Calculated properties

orthorhombic Ga5P3As2 in Imm2 by GFN1-xTB (tight binding) -> G_VRH 35.01 GPa, VRH Young's modulus 88.82 GPa, Poisson's ratio ν_H in the Hill approximation 0.269, Vickers hardness predicted by an empirical model 5.286 GPa, polycrystalline longitudinal sound velocity 5.097 km s⁻¹, polycrystalline shear wave velocity 2.867 km s⁻¹
tetragonal ZrTe in I41md by GGA-PBEsol -> theoretical bandgap 0.00 eV
triclinic HfZr3O8 in P1 by r²SCAN -> static ε_r 24.7
monoclinic Zn2Ge3O8 in C2/m by r²SCAN -> average high-frequency dielectric constant 3.729, directionally averaged long-wavelength refractive index 1.931
Be2Zn2SeTe3 in Cm by r2SCAN+D4 -> directionally averaged hole effective mass (harmonic mean) 0.293 mₑ
rhombohedral Zn2InGa3O8 in R-3m by GGA-PBEsol -> K_0 173 GPa
tetragonal KMgBN2 in I-4m2 by r²SCAN -> cell volume per atom 18.4 A^3/atom
hexagonal CaCu2Al3 in P6/mmm by r2SCAN+SOC -> DOS within ~0.2 eV of E_F 0.253 states/eV per atom
tetragonal Zn5S4Te in I-4m2 by r2SCAN+D3(BJ) -> cell volume per atom 20.9 A^3/atom
rhombohedral Y2SiSe in R-3m, cell parameters taken from Sc2SiSe by GGA-PBEsol -> ρ_0λ within the basal plane 24.34 10⁻¹⁶ Ω m², ρλ figure of merit for c-axis transport 48.60 10⁻¹⁶ Ω m²
hexagonal Mn3N in P6322 by GGA-PBEsol (remark: not the ground state) -> cell volume per atom 9.4 A^3/atom
orthorhombic Rb2Cu2HfS4 in C222, +1.5% [001] uniaxial strain by GGA-PBEsol -> strain energy per atom 1.180 meV/atom, axial stress under uniaxial loading (tensile positive) 1.073 GPa